DFT results

The (10-10) surface of PdNiCu2 (R-3m) (4.5 Å film) was studied in HISS, where its magnetic moment equals 0.26 μB per atom.